First-principles data

At the r2SCAN+rVV10 level, PbThI6 (P-31c) shows an average Pb Bader charge of 1.04 e, an average Th Bader charge of 2.24 e and an average I Bader charge of -0.55 e.
According to r²SCAN, IrAsP (P2₁/c) has an average Ir Bader charge of -0.18 e, an average As Bader charge of 0.19 e and an average P Bader charge of -0.01 e.
According to r²SCAN, NiPtGa6 (C2/m) has an average Ni Bader charge of -0.56 e, an average Pt Bader charge of -1.27 e and an average Ga Bader charge of 0.31 e.
According to r2SCAN+U, CaLa₇Mn₈O₂₄ (Pm) has an average Ca Bader charge of 1.63 e, an average La Bader charge of 2.15 e, an average Mn Bader charge of 1.82 e and an average O Bader charge of -1.30 e.
According to r2SCAN+U, CaMo2O4 (Pmmn) has an average Ca Bader charge of 1.61 e, an average Mo Bader charge of 1.86 e and an average O Bader charge of -1.33 e.
According to r2SCAN+rVV10, BaO (P6₃/m) has an average Ba Bader charge of 1.47 e and an average O Bader charge of -1.47 e.
At the r²SCAN level, Co₂HfSi (Cmcm) shows an average Co Bader charge of -0.66 e, an average Hf Bader charge of 1.61 e and an average Si Bader charge of -0.28 e.
At the r²SCAN level, Li₄SnP₆O₁₈ (P1) shows an average Li Bader charge of 0.92 e, an average Sn Bader charge of 1.61 e, an average P Bader charge of 3.85 e and an average O Bader charge of -1.58 e.
At the r2SCAN+rVV10 level, KNpCl₆ (R3̄) shows an average K Bader charge of 0.91 e, an average Np Bader charge of 2.37 e and an average Cl Bader charge of -0.55 e.
At the r²SCAN level, SrCuScSe₃ (Cmcm) shows an average Sr Bader charge of 1.53 e, an average Cu Bader charge of 0.31 e, an average Sc Bader charge of 1.80 e and an average Se Bader charge of -1.21 e.
At the r2SCAN+rVV10 level, Ba₄Sb₂O (I4mm) shows an average Ba Bader charge of 1.32 e, an average Sb Bader charge of -1.91 e and an average O Bader charge of -1.47 e.
At the r²SCAN level, Ca₂Ir₃PdAs₄ (P4̄m2) shows an average Ca Bader charge of 1.44 e, an average Ir Bader charge of -0.75 e, an average Pd Bader charge of -0.26 e and an average As Bader charge of -0.09 e.
According to r²SCAN, VNiIr₂ (R3̄m) has an average V Bader charge of 1.35 e, an average Ni Bader charge of -0.05 e and an average Ir Bader charge of -0.65 e.
According to r²SCAN, La3NiRh6Pt2 (R-3m) has an average La Bader charge of 1.48 e, an average Ni Bader charge of -0.26 e, an average Rh Bader charge of -0.50 e and an average Pt Bader charge of -0.59 e.
According to r²SCAN, Sr₂LaTa₃O₁₁ (Immm) has an average Sr Bader charge of 1.67 e, an average La Bader charge of 2.20 e, an average Ta Bader charge of 3.01 e and an average O Bader charge of -1.32 e.
At the r²SCAN level, SrCa2Cu9 (R-3m) shows an average Sr Bader charge of 1.32 e, an average Ca Bader charge of 1.30 e and an average Cu Bader charge of -0.44 e.
According to r²SCAN, Ag2SO4 (I-42m) has an average Ag Bader charge of 0.73 e, an average S Bader charge of 4.03 e and an average O Bader charge of -1.37 e.
According to r²SCAN, BaLaPt10 (Pmmm) has an average Ba Bader charge of 1.36 e, an average La Bader charge of 1.81 e and an average Pt Bader charge of -0.32 e.
At the r²SCAN level, Ni₅SiBi (P4/mmm) shows an average Ni Bader charge of -0.16 e, an average Si Bader charge of 0.58 e and an average Bi Bader charge of 0.23 e.
At the r2SCAN+rVV10 level, LiPmTe₂ (R3̄m) shows an average Li Bader charge of 0.91 e, an average Pm Bader charge of 1.75 e and an average Te Bader charge of -1.33 e.
According to r²SCAN, Mn₂Pd₅Au (Pbam) has an average Mn Bader charge of 0.99 e, an average Pd Bader charge of -0.30 e and an average Au Bader charge of -0.47 e.
At the r2SCAN+rVV10 level, (NH₄)₃(HSO₄)(SO₄) (C2) shows an average N Bader charge of -1.17 e, an average H Bader charge of 0.52 e, an average S Bader charge of 4.04 e and an average O Bader charge of -1.41 e.
According to r2SCAN+U, RbPuO₃(SeO₃) (P1) has an average Rb Bader charge of 0.92 e, an average Pu Bader charge of 2.76 e, an average Se Bader charge of 2.07 e and an average O Bader charge of -0.96 e.
According to r²SCAN, SrMgIn₄ (Immm) has an average Sr Bader charge of 1.34 e, an average Mg Bader charge of 1.37 e and an average In Bader charge of -0.68 e.
At the r2SCAN+rVV10 level, K₅PaSe₅ (C2/m) shows an average K Bader charge of 0.79 e, an average Pa Bader charge of 2.21 e and an average Se Bader charge of -1.23 e.
According to r²SCAN, BaPb3O4 (P-62c) has an average Ba Bader charge of 1.59 e, an average Pb Bader charge of 1.15 e and an average O Bader charge of -1.26 e.
At the r²SCAN level, Pd₃Pt₃Cu₂ (Pmmm) shows an average Pd Bader charge of 0.00 e, an average Pt Bader charge of -0.28 e and an average Cu Bader charge of 0.42 e.
At the r²SCAN level, Ti2CTe (P63/mmc) shows an average Ti Bader charge of 1.53 e, an average C Bader charge of -2.09 e and an average Te Bader charge of -0.97 e.
At the r²SCAN level, Sc₅Rh₆Au (Immm) shows an average Sc Bader charge of 1.58 e, an average Rh Bader charge of -1.20 e and an average Au Bader charge of -0.72 e.
At the r²SCAN level, Ba2Cu2PaS5 (C2/m) shows an average Ba Bader charge of 1.47 e, an average Cu Bader charge of 0.46 e, an average Pa Bader charge of 2.13 e and an average S Bader charge of -1.20 e.
At the r²SCAN level, Y₄Pd₁₅In (P4/mmm) shows an average Y Bader charge of 1.74 e, an average Pd Bader charge of -0.52 e and an average In Bader charge of 0.83 e.
At the r²SCAN level, PdCuP (F4̄3m) shows an average Pd Bader charge of -0.07 e, an average Cu Bader charge of 0.40 e and an average P Bader charge of -0.33 e.